DFT results

InGaP₂(100) (P4̄m2) [zincblende (110)] on top of InGaAs₂(100) (P4̄m2) [zincblende (110)] by r2SCAN+rVV10 => reversible work per unit area to separate the interface into two free surfaces 1.70 J m-2, shortest interatomic distance across the interface 2.38 Å, interfacial dipole shift 0.11 eV
KDyS₂(0001) (R3̄m) on top of Ba₂NF(0001) (R3̄m) by r2SCAN+rVV10 => work per unit area to separate the interface into two free surfaces 0.38 J m-2, shortest interatomic distance across the interface 2.73 Å, interface dipole potential step ΔV -0.35 eV
barium calcium tungstate (112) (I4/m) on top of titanium trisulfide (001) (P2₁/m) by r2SCAN+rVV10 => work per unit area to separate the interface into two free surfaces 0.52 J m-2, shortest interatomic distance across the interface 1.64 Å, interface dipole potential step ΔV -1.70 eV
YZn(111) (Pm3̄m) on top of bismuth telluride (0001) (R3̄m) by r2SCAN+rVV10 (remark: this method failed a lab check: work of separation) => work per unit area to separate the interface into two free surfaces 2.20 J m-2
gallium antimonide (110) (F4̄3m) on top of silver selenate (011) (Fddd) by r2SCAN+rVV10 => work per unit area to separate the interface into two free surfaces 0.91 J m-2, shortest interatomic distance across the interface 2.01 Å, interface dipole potential step ΔV -0.69 eV
platinum(110) (Fm3̄m) on top of FeCo(110) (Pm3̄m) by r2SCAN+rVV10 => work per unit area to separate the interface into two free surfaces 4.94 J m-2, shortest interatomic distance across the interface 2.48 Å, work function difference (Pt minus FeCo) 0.40 eV
Ag(001) on Ni2Si(210) (Co2Si structure) by r2SCAN+rVV10 => reversible work per unit area to separate the interface into two free surfaces 2.38 J m-2, W_adh (upper limit 2 × metal surface energy) 2.38 J m-2, contact angle θ 33 °, interfacial distance 1.91 Å
silver aluminum selenide (101) (I4̄2d) on top of titanium dioxide (110) (P4₂/mnm) by r2SCAN+rVV10 => work per unit area to separate the interface into two free surfaces 0.88 J m-2, shortest interatomic distance across the interface 1.84 Å, interface dipole potential step ΔV 1.10 eV
P21/c La2SiO5(100) on C2/c NdNbO4(22-1) by r2SCAN+rVV10 => work per unit area to separate the interface into two free surfaces 1.86 J m-2, shortest interatomic distance across the interface 2.37 Å, interface dipole potential step ΔV -1.84 eV
R-3m YOF(0001) on Pnma Ca2Ge(100) by r2SCAN+rVV10 => work per unit area to separate the interface into two free surfaces 0.46 J m-2, shortest interatomic distance across the interface 2.29 Å, interface dipole potential step ΔV -0.79 eV
V₂GaC(0001) (P6₃/mmc) on top of HfSiS(001) (P4/nmm) by r2SCAN+rVV10 => work per unit area to separate the interface into two free surfaces 2.94 J m-2, shortest interatomic distance across the interface 2.35 Å, work function difference (V₂GaC minus HfSiS) 0.09 eV
silver aluminum selenide (103) (I4̄2d) on top of silver gallium sulfide (103) (I4̄2d), fit 2 by r2SCAN+rVV10 => reversible work per unit area to separate the interface into two free surfaces 1.51 J m-2, shortest interatomic distance across the interface 2.26 Å, interfacial dipole shift 0.46 eV